First-principles data

[r2SCAN+U+rVV10] Cu(C2SO4F3)2·4H2O [P-1]: Cu 3d orbital occupancy per atom = 9.2, barycentre of the filled part of the Cu 3d band referenced to the valence band edge Ev = -2.76 eV, H 1s orbital occupancy per atom = 0.4, barycentre of the filled part of the H 1s band referenced to the valence band edge Ev = -6.96 eV, C 2p orbital occupancy per atom = 1.8, barycentre of the filled part of the C 2p band referenced to the valence band edge Ev = -6.65 eV
[DFT-r2SCAN] K3RuO5 [P3121]: K 3p orbital occupancy per atom = 5.9, barycentre of the filled part of the K 3p band referenced to the valence band edge Ev = -12.77 eV, Ru 4d orbital occupancy per atom = 5.2, barycentre of the filled part of the Ru 4d band referenced to the valence band edge Ev = -6.02 eV, O 2p orbital occupancy per atom = 4.8, barycentre of the filled part of the O 2p band referenced to the valence band edge Ev = -2.90 eV
[DFT-r2SCAN] orthorhombic Sc2GaTe (scandium gallium telluride) [Cmcm, #63]: Te 5s orbital occupancy per atom = 1.7, occupied Te 5s band center relative to the Fermi level = -12.38 eV, Te 5p orbital occupancy per atom = 4.7, occupied Te 5p band center relative to the Fermi level = -4.02 eV
[r2SCAN+rVV10] monoclinic K2Ba3Cu2Sb2S10 [C2/m, #12]: K 3p orbital occupancy per atom = 6.0, barycentre of the filled part of the K 3p band referenced to the valence band edge Ev = -14.14 eV, Ba 5p orbital occupancy per atom = 6.0, barycentre of the filled part of the Ba 5p band referenced to the valence band edge Ev = -12.72 eV, Cu 3d orbital occupancy per atom = 9.7, barycentre of the filled part of the Cu 3d band referenced to the valence band edge Ev = -1.91 eV
[r2SCAN+rVV10] trigonal Ca-Cu-Zn-Bi compound Ca3Cu2Zn2Bi4 [P-3m1, #164]: Cu 3d orbital occupancy per atom = 9.8, occupied Cu 3d band center relative to the Fermi level = -3.30 eV, Zn 3d orbital occupancy per atom = 10, occupied Zn 3d band center relative to the Fermi level = -7.98 eV, Bi 6s orbital occupancy per atom = 1.8, occupied Bi 6s band center relative to the Fermi level = -11.66 eV
[DFT-r2SCAN] cubic La6In2CO [Fm-3m, #225]: In 5p orbital occupancy per atom = 2.3, occupied In 5p band center relative to the Fermi level = -1.09 eV, C 2p orbital occupancy per atom = 3.0, occupied C 2p band center relative to the Fermi level = -1.83 eV, O 2p orbital occupancy per atom = 4.8, occupied O 2p band center relative to the Fermi level = -4.99 eV
[DFT-r2SCAN] okayamalite (Ca2SiB2O7): Si 3p orbital occupancy per atom = 0.9, barycentre of the filled part of the Si 3p band referenced to the valence band edge Ev = -4.86 eV, B 2p orbital occupancy per atom = 1.0, barycentre of the filled part of the B 2p band referenced to the valence band edge Ev = -5.02 eV, O 2p orbital occupancy per atom = 5.1, barycentre of the filled part of the O 2p band referenced to the valence band edge Ev = -2.71 eV
[DFT-r2SCAN] monoclinic Cu-Zn compound CuZn2 [C2/m, #12]: Cu 3d orbital occupancy per atom = 9.8, occupied Cu 3d band center relative to the Fermi level = -3.38 eV, Zn 3d orbital occupancy per atom = 10, occupied Zn 3d band center relative to the Fermi level = -7.86 eV
[DFT-r2SCAN] monoclinic SrAg3As2 (strontium silver arsenide) [C2/m, #12]: Ag 4d orbital occupancy per atom = 9.8, occupied Ag 4d band center relative to the Fermi level = -4.93 eV, As 4s orbital occupancy per atom = 1.8, occupied As 4s band center relative to the Fermi level = -11.13 eV, As 4p orbital occupancy per atom = 4.3, occupied As 4p band center relative to the Fermi level = -3.08 eV
[DFT-r2SCAN] tetragonal CaSnO3 (calcium tin oxide) [I4/mcm, #140]: Sn 5s orbital occupancy per atom = 0.6, barycentre of the filled part of the Sn 5s band referenced to the valence band edge Ev = -6.41 eV, Sn 5p orbital occupancy per atom = 0.9, barycentre of the filled part of the Sn 5p band referenced to the valence band edge Ev = -3.58 eV, O 2p orbital occupancy per atom = 5.2, barycentre of the filled part of the O 2p band referenced to the valence band edge Ev = -1.66 eV
[r2SCAN+rVV10] orthorhombic Cs5Cu3I2Cl6 [Cmcm, #63]: Cl 3p orbital occupancy per atom = 5.7, barycentre of the filled part of the Cl 3p band referenced to the valence band edge Ev = -3.47 eV
[DFT-r2SCAN] orthorhombic Ca2Pd3Si5 (calcium palladium silicide) [Ibam, #72]: Pd 4d orbital occupancy per atom = 9.3, occupied Pd 4d band center relative to the Fermi level = -4.29 eV, Si 3p orbital occupancy per atom = 3.0, occupied Si 3p band center relative to the Fermi level = -3.70 eV
[DFT-r2SCAN] orthorhombic La-Y-Au compound La2YAu [Imm2, #44]: Au 5d orbital occupancy per atom = 9.5, occupied Au 5d band center relative to the Fermi level = -4.86 eV
[DFT-r2SCAN] tetragonal Fe-Pd-Pt compound Fe4Pd5Pt4 [I4/m, #87]: Fe 3d orbital occupancy per atom = 6.4, occupied Fe 3d band center relative to the Fermi level = -3.97 eV, Pd 4d orbital occupancy per atom = 9.3, occupied Pd 4d band center relative to the Fermi level = -3.24 eV, Pt 5d orbital occupancy per atom = 9.1, occupied Pt 5d band center relative to the Fermi level = -3.40 eV
[r2SCAN+rVV10] TiTa2Se6 [C2/m]: Ti 3d orbital occupancy per atom = 2.8, occupied Ti 3d band center relative to the Fermi level = -2.96 eV, Ta 5d orbital occupancy per atom = 3.8, Se 4p orbital occupancy per atom = 4.4, occupied Se 4p band center relative to the Fermi level = -3.57 eV
[DFT-r2SCAN] trigonal Zr-Pd-Cu-Al compound Zr2PdCu3Al2 [P3m1, #156]: Al 3p orbital occupancy per atom = 2.6, occupied Al 3p band center relative to the Fermi level = -2.94 eV
[DFT-r2SCAN] rhombohedral Pr2Fe17: Pr 5d orbital occupancy per atom = 2.7, occupied Pr 5d band center relative to the Fermi level = -2.30 eV, Fe 3d orbital occupancy per atom = 6.7, occupied Fe 3d band center relative to the Fermi level = -2.51 eV
[DFT-r2SCAN] tetragonal Y-Ni-Pd compound Y3Ni2Pd [P4/mmm, #123]: Y 4d orbital occupancy per atom = 2.2, occupied Y 4d band center relative to the Fermi level = -2.24 eV, Ni 3d orbital occupancy per atom = 8.9, occupied Ni 3d band center relative to the Fermi level = -1.78 eV, Pd 4d orbital occupancy per atom = 9.3, occupied Pd 4d band center relative to the Fermi level = -3.49 eV
[r2SCAN+U] cubic K2NpTaO6 (potassium neptunium tantalum oxide) [Fm-3m, #225]: K 3p orbital occupancy per atom = 6.0, barycentre of the filled part of the K 3p band referenced to the valence band edge Ev = -12.54 eV, Np 6d orbital occupancy per atom = 1.6, barycentre of the filled part of the Np 6d band referenced to the valence band edge Ev = -3.93 eV, Np 5f orbital occupancy per atom = 3.6, barycentre of the filled part of the Np 5f band referenced to the valence band edge Ev = -1.90 eV
[DFT-r2SCAN] PaCo6Si4 [P-6m2]: Si 3p orbital occupancy per atom = 2.9, occupied Si 3p band center relative to the Fermi level = -4.40 eV
[DFT-r2SCAN] monoclinic Y-Mg-Sn compound YMg5Sn6 [C2/m, #12]: Y 4d orbital occupancy per atom = 2.3, occupied Y 4d band center relative to the Fermi level = -2.35 eV, Sn 5s orbital occupancy per atom = 1.7, occupied Sn 5s band center relative to the Fermi level = -7.26 eV, Sn 5p orbital occupancy per atom = 3.2, occupied Sn 5p band center relative to the Fermi level = -2.72 eV
[r2SCAN+rVV10] triclinic C14H10BrN3O3 [P1, #1]: N 2p orbital occupancy per atom = 2.9, barycentre of the filled part of the N 2p band referenced to the valence band edge Ev = -5.75 eV, Br 4p orbital occupancy per atom = 5.0, barycentre of the filled part of the Br 4p band referenced to the valence band edge Ev = -2.11 eV
[DFT-r2SCAN] ZrTi2Ni2Pd2As4 [Pm]: Pd 4d orbital occupancy per atom = 9.2, occupied Pd 4d band center relative to the Fermi level = -3.73 eV, As 4s orbital occupancy per atom = 1.6, occupied As 4s band center relative to the Fermi level = -12.15 eV, As 4p orbital occupancy per atom = 3.8, occupied As 4p band center relative to the Fermi level = -4.31 eV
[DFT-r2SCAN] orthorhombic V3Cr2B6 (vanadium chromium boride) [Cmmm, #65]: V 3d orbital occupancy per atom = 3.9, occupied V 3d band center relative to the Fermi level = -3.05 eV, Cr 3d orbital occupancy per atom = 5.2, occupied Cr 3d band center relative to the Fermi level = -2.85 eV, B 2p orbital occupancy per atom = 2.6, occupied B 2p band center relative to the Fermi level = -5.46 eV